DFT results

## BaPdBN in P4/nmm, lattice fixed to that of CaPdBN
hybrid DFT (HSE06) results
calculated band gap: 0.0 eV

## Mg2SnCdSe4 in C2/m
hybrid DFT (HSE06) results
calculated band gap: 0.8 eV